First-principles data

Calculations on marcasite-type ruthenium diphosphide with r2SCAN yield an electron effective mass along a of 0.44 m0, an electron mass parallel to the c-axis of 0.76 m0 and an effective mass of electrons along the crystallographic b axis of 1.6 m0. With r²SCAN+U, we obtain for Mn₂Fe₃Cr(PO₄)₆ in No. 1 an electron effective mass at 10° from the b axis of 4.2 m0 and an electron mass 10° off the [101̄] direction of 26 m0. Calculations on Ga₂AsS₄ in No. 126 with r2SCAN yield a m_n* parallel to the (001) plane of 3.1 m0 and an electron mass parallel to the c-axis of 3.5 m0. Calculations on C9H7BrCuN3O2 in P-1 with r²SCAN+rVV10 yield an electron mass 25° off the [11̄0] direction of 3.2 m0, an electron mass 36° off the [110] direction of 7.4 m0 and an electron mass 30° off the [101] direction of 9.7 m0. Calculations on C₉H₁₃N₅O₃ in No. 2 with r²SCAN+rVV10 yield a conduction-band effective mass at 9° from the a axis of 4.3 m0, an electron effective mass at 6° from the normal to the ac plane of 16 m0 and an effective electron mass at 8° to the ab-plane normal of 24 m0. With r2SCAN, we obtain for Rb₂Li₂ZrO₄ in No. 12 an effective mass of electrons along the crystallographic b axis of 0.55 m0, an electron mass parallel to the c-axis of 0.91 m0 and an electron effective mass m* parallel to the reciprocal axis a* of 9.2 m0. With r2SCAN, we obtain for CsIOF₄ in No. 62 an electron effective mass along a of 1.7 m0 and an effective mass of electrons along the crystallographic b axis of 2.7 m0. With r²SCAN+rVV10, we obtain for C₉H₁₃ClNO₂P in No. 2 a conduction-band effective mass at 2° from the a axis of 33 m0.